Computed values

formula, space group, case, theory, remark, result
In3AgAu6, P21/m, -, HSE, -, density of states within about 0.4 eV of the Fermi level 0.250 states/eV per atom
MgHgCd2Te4, P1, -, evGW0@PBEsol, -, calculated band gap 1.04 eV
Ag2TeI6, R-3, -, r²SCAN+rVV10, -, volume 35.6 Å³/atom
CuCoCr4S8, F-43m, "neutral Cu interstitial, 28-atom cell", r²SCAN, -, largest shift of a host atom 0.197 Å
KRbCl2, Fm-3m, -, OFR2, -, mean electron effective mass 0.40 m_e
Mo2TaTi, P4/mmm, "Nb_Ta, 1 in every 8 substituted", mBEEF, doubtful: it includes the strain energy of another functional's geometry, substitution energy 0.09 eV
Hf4FeSi, P4/mcc, -, r²SCAN+rVV10, -, volume 18.3 Å³/atom
La2AgBi, P4/mmm, "neutral La vacancy, 32-atom cell", HSEsol, -, density of states within about 0.4 eV of the Fermi level 0.686 states/eV per atom
ZnMgSr4Sb3As, Cm, -, MACE-MPA-0+D3(BJ) (machine-learned potential), -, formation energy -0.89 eV/atom
V3Zr3C, Fd-3m, "N_C, 1 in every 4 substituted", r²SCAN, -, lattice constant a 12.19 Å; mean distance from the doped site to its 6 nearest neighbours 2.277 Å; change in volume per atom -0.663 %
Sc6SbSe5, C2/m, "Te_Se (site 1 of 3), 1 in every 20 substituted", LDA, doubtful: it includes the strain energy of another functional's geometry, substitution energy 1.24 eV
SrAg3Se3, R-3, "Bi substituting for Ag, 1 in 12", rev-vdW-DF2, doubtful: it includes the strain energy of another functional's geometry, substitution energy -0.64 eV
Y2PdAuAl4, Amm2, "(010) surface, 4.3 Å film", WC, -, density of states within about 0.2 eV of the Fermi level 0.724 states/eV per atom
GaRh2V, P4/mmm, "(110) face, 3.9 Å thin film", HSE, doubtful: it includes the strain energy of another functional's geometry, surface energy 2.20 J/m2
Sr2ZnPBi, Cmc21, -, HSE, -, calculated smallest direct gap 0.266 eV
AgRbO2, Cmcm, "P_O, 1 in every 16 substituted", vdW-DF-C09, -, calculated widest gap near the Fermi level 0.586 eV; calculated gap between filled and empty levels 0.586 eV